Calculated properties

| crystal | space group | case | theory | remark | result |
|---|---|---|---|---|---|
| 4H-SiC | P63mc | vacancy of C next to a vacancy of C, on the quasi-cubic site of C and the quasi-cubic site of C, net spin 1 μB at charge -1 and 0 μB at charge -2 | r2SCAN meta-GGA | such barriers missed their lab check, and real ones can be far lower | classical activation energy for electron capture at charge -1, from the CC diagram 0.03 eV; nonradiative electron capture barrier in the Marcus approximation, charge state -1 before capture 0.02 eV |
| single Ir adatom at a close-packed step of Rh(100) | - | - | transition-state theory on PBEsol | the same calculation in r2SCAN+rVV10 missed its lab check on barriers; the prefactor is assumed, and may be tenfold off | Γ_ex per path for step descent at 25 °C 0.00012 s⁻¹; Γ_ex per path for step descent at 100 °C 0.22 s⁻¹; Γ_ex per path for step descent at 250 °C 1200 s⁻¹; Γ_ex per path for step descent at 400 °C 130000 s⁻¹ |
| Si–N bond-breaking reaction between OH⁻ and a cluster mimicking silicon nitride (Si(NH2)(OH)2-NHSiH3) under aqueous conditions | - | 1 M etchant, 3 more waters treated explicitly, associative channel | ωB97M-V/SMD//B3LYP-D4 | this method missed its lab check; the change with temperature is unreliable; probably overstates the barrier, as another protonated group would leave first; ωB97M-V's Si-N barriers are far below those from measured etch rates | overall free-energy barrier ΔG‡ (80 °C, largest climb from the reactants or any earlier minimum) 55.6 kJ mol⁻¹; log10(k_Eyring/s⁻¹) per bond at 80 °C with 1 mol/L etchant 4.6 |
| gas-phase reaction MoOCl → MoO + Cl | - | - | optB88-vdW//PBE0-D3(BJ) | - | enthalpy of reaction at 298 K 465.9 kJ mol⁻¹ |
| hydroxylated α-cristobalite SiO2(101) (4.9 OH/nm², single silanols) | - | etch step (*O)2Si(OH)2 + H2O(g) → (*O)Si(OH)3 + *OH (H2O breaking the Si-O back bond, with a neighbouring group of the surface as the proton's relay; once the site has reacted with 1 H2O), periodic slab with a lateral area of 1.63 nm² | r²SCAN+rVV10 | - | lower bound for the imaginary wavenumber at the transition state 712 1/cm |
| AsGa | - | As_i defect, charge 0, spin 1/2, about Cs symmetry, nucleus: As with 3 Ga at 2.35 to 2.73 Å and 1 As at 2.38 Å, part of the defect and with the most spin | r²SCAN on HSE06 geometries | the isotropic part lacks core polarization; in a test radical the isotropic part was over 25% off the all-electron value | ⁷⁵As isotropic hfcc -40.6 MHz; ⁷⁵As dipolar hyperfine coupling A_dip (A∥ = A_iso + 2A_dip) 141 MHz |
| Mo in place of one Al atom 5.5 Å below the Al-terminated γ-TiAl(110) surface | - | indices of the four-atom cell | BEEF-vdW on rescaled rev-vdW-DF2 geometries | the same calculation in rev-vdW-DF2 missed its lab check on pure metals | E_f(Mo_Al) with respect to solid Mo and Al 0.71 eV |
| F-terminated α-Al2O3(0001) (15.3 F/nm²) | - | ligand transfer F* + AlCl(CH3)2 → Cl* + AlF(CH3)2, which hands Cl to a top Al atom (originally bonded to 3 O and 3 F), lateral cell area of 1.37 nm² | transition-state theory on HSE06-D3(BJ)//r²SCAN+rVV10 | r2SCAN+rVV10 missed its lab check on barriers; a surface atom is also pulled from its site; the products lie above the transition state | base-10 logarithm of the forward rate per unoccupied site in s⁻¹, from the gas at 1 Torr, 150 °C -12.4; base-10 logarithm of the forward rate per unoccupied site in s⁻¹, from the gas at 1 Torr, 250 °C -9.9; base-10 logarithm of the forward rate per unoccupied site in s⁻¹, from the gas at 1 Torr, 350 °C -8.2; log10 of the unimolecular rate constant in s⁻¹ at 150 °C, adsorbed state to transition state -5.8; log10 of the unimolecular rate constant in s⁻¹ at 250 °C, adsorbed state to transition state -2.4; log10 of the unimolecular rate constant in s⁻¹ at 350 °C, adsorbed state to transition state 0.0 |